Simulation summary

| Formula | Symmetry | System | Method | Remark | Result |
|---|---|---|---|---|---|
| hexagonal O₁₉Ta₆Te₂ | #176 | Cl_O, 12i site at (0.06, 0.63, 0.56), under the growth conditions most favorable for the defect | r²SCAN+rVV10 with HSE06 band edges | - | defect formation energy of the +1 charge state for EF at the valence band edge -1.35 eV; defect formation energy of the 0 charge state for EF at the valence band edge 1.99 eV; defect formation energy of the -1 charge state for EF at the valence band edge 4.79 eV |
| monoclinic I₄NaO₁₂Y | #9 | - | HSE06 | - | calculated band gap of the monolayer 4.71 eV |
| trigonal ordered Mg₀.₅Cd₀.₅Te | #156 | Cd_Te, position 1a, x/a = 0, y/b = 0, z/c = 0.63 | HSE06 | - | ε(2+/+) − Ev 1.32 eV; Ec − ε(2+/+) 0.90 eV; ε(+/0) − Ev 1.36 eV; Ec − ε(+/0) 0.86 eV; ε(0/-) − Ev 2.19 eV; Ec − ε(0/-) 0.03 eV |
| (011) orthorhombic B₄Ta₃ surface | #71 | outermost layer a half layer of Ta, subsurface Ta and Ta | r²SCAN | - | work function Φ 4.2 eV |
| orthorhombic tantalum ditelluride (TaTe₂) | #62 | - | r²SCAN+rVV10 | - | interlayer spacing in the crystal 6.76 Å; shortest interlayer contact distance d_min 3.72 Å |
| KSb | P21/c | Sb vacancy, site 4e at 0.32 0.6 0.29, in the growth that favours it most | r²SCAN+rVV10 with HSE06 band edges | further charges may be stable | energy of defect formation with the Fermi level at the gap centre 0.69 eV |
| (110) orthorhombic Ni₃Si₅Y₂ surface | #72 | outermost layer Si, subsurface 2 Ni | r²SCAN | - | work function Φ 4.7 eV |
| Ti₀.₉₃₈V₀.₀₆₂O₂ | #61 | statistically disordered mixed crystal | r²SCAN | - | volume 11 Å³/atom |